orthorhombic Ti-Ag-In compound Ti₄AgIn in Cmmm; r2SCAN; mean atomic volume 18 A^3/atom
orthorhombic Ca₂CuGe₃ (calcium copper germanide) in Fmmm; r2SCAN; mean atomic volume 21 A^3/atom
RhGeRuO6 in P42nm; r2SCAN; mean atomic volume 10 A^3/atom
Nb2Cr3Ir in P63/mmc; r2SCAN; mean atomic volume 15 A^3/atom
CaIrIn3Ga in Pmma; r2SCAN; mean atomic volume 22 A^3/atom
orthorhombic Cs₂Np₂O₇ (cesium neptunium oxide) in Pbam; r2SCAN+U; mean atomic volume 19 A^3/atom
cubic V-Mn-Fe-Ru compound VMnFeRu in F-43m; r2SCAN; mean atomic volume 13 A^3/atom
cubic Zr-Ta-Ru compound ZrTaRu₂ in Fm-3m; r2SCAN; mean atomic volume 16 A^3/atom
TbErSe2Br2 in Pmm2; r2SCAN+rVV10; mean atomic volume 30 A^3/atom
monoclinic Cs₂Cd₂O₃ (cesium cadmium oxide) in P2₁/c; r2SCAN; mean atomic volume 21 A^3/atom
monoclinic CsGaSnS₄ (cesium gallium tin sulfide) in P2₁/m; r2SCAN+rVV10; mean atomic volume 29 A^3/atom
tetragonal Ba₄Co₂Se₄I₅ in I4/m; r2SCAN+rVV10; mean atomic volume 34 A^3/atom
monoclinic Sr₃USc₂P₆ (strontium uranium scandium phosphide) in C2/m; r2SCAN; mean atomic volume 24 A^3/atom
hexagonal PuRuSb (plutonium ruthenium antimonide) in P-62m; r2SCAN; mean atomic volume 21 A^3/atom
monoclinic MgSnSi₂O₆ in C2/c; r2SCAN; mean atomic volume 13 A^3/atom
orthorhombic La₃SnSb₂ (lanthanum tin antimonide) in Immm; r2SCAN+rVV10; mean atomic volume 35 A^3/atom